Crystal & System & Method & Remark & Thermodynamically stable charge state with E$_F$ at the 4H-SiC valence band maximum [e] & Thermodynamically stable charge state with the Fermi level at the 4H-SiC CBM [e] \\
\hline
interstitial H near the interface of nitrided SiO2 on 4H-SiC(11-20) & 2.1 Å into the amorphous SiO2 from interface 1, bonded to 1 N at charge +1, bonded to 1 Si at charge -1 & HSE06 hybrid DFT & one site in one model; shallow levels aren't counted; its depth differs with its charge & 1 & -1 \\